First-principles data

Crystal  Symmetry  Functional  Remark  Highest optical phonon frequency at Γ [cm⁻¹]
O6Sn2TiZr  Pmm2  SevenNet-l3i5 (machine-learned potential)  without LO-TO splitting  727